## GaAl3N4 [Pmc21], Pmc21 order with 33% unlike pairs
GGA-PBE results
energy relative to the Pmc21 order with 42% unlike pairs: 0.602 meV/atom